According to HISS, fluorine interstitial in low-density a-InGaZnO4 with a density of 5.24 g cm⁻³ (at a site where it rests at charge -1 as a fluoride ion, with F bonded to Zn at 2.13 Å, Zn at 2.17 Å, In at 2.28 Å, Fermi level at the conduction band minimum, against ½F2) (remark: a learned potential made the glass; not checked against measurements; one site in one model) has a formation energy in charge state -1 of -3.73 eV.
At the rev-vdW-DF2 level, adsorbed CH2CHC on ε-TaN(10-11) (N termination) (remark: this method missed its lab check) shows a formation energy referenced to gas-phase CH4 and H2 of 2.02 eV.
At the DD-PBE0 level, N on O's site in amorphous In2O3 (at an O site originally bonded to In at 2.06 Å, In at 2.13 Å, In at 2.21 Å, In at 2.44 Å, Fermi level at the conduction band minimum, against ½N2 and ½O2) (remark: a learned potential made the glass; not checked against measurements, and a related check on crystals missed; a single hole may be bound too weakly; one site in one model) shows a formation energy in charge state 0 of 4.92 eV.
At the r²SCAN level, substitutional N on the O site in amorphous Ga-Zn-O (Ga:Zn = 1:2) (at an O site originally bonded to Ga at 1.82 Å, Zn at 1.92 Å, Zn at 1.99 Å, Fermi level at the conduction band minimum, against ½N2 and ½O2) (remark: a learned potential made the glass; not checked against measurements, and a related check on crystals missed; a single hole may be bound too weakly; one site in one model) shows a formation energy in charge state 0 of 4.30 eV.
At the RPBE//rev-vdW-DF2 level, OOH adsorbed on W(110) (remark: the same calculation in rev-vdW-DF2 missed its lab check; some starts fell apart, so it may be short-lived) shows a formation energy referenced to gas-phase H2O and H2 of 2.77 eV.
According to HSE, an O vacancy holding one H in amorphous In-Ga oxide (In:Ga = 3:1) (mean over 6 sites with 4 In around the site, Fermi level at the conduction band minimum, against ½O2 and ½H2) (remark: a learned potential made the glass; not checked against measurements) has a formation energy in charge state +1 of 2.69 eV.
According to optB88-vdW//rev-vdW-DF2, CHC(C)C(CH3)CO adsorbed on Ru(10-15) (remark: the same calculation in rev-vdW-DF2 missed its lab check) has an E_form (ref. CH4(g), H2O(g), H2(g)) of 5.04 eV.
According to optB88-vdW//rev-vdW-DF2, Ir(CH3C(O)CC(CH3)O)(C2H4)2 adsorbed on Ir(211) (remark: the same calculation in rev-vdW-DF2 missed its lab check) has a formation energy w.r.t. Ir(s) + CH4(g) + H2O(g) + H2(g) of 6.37 eV.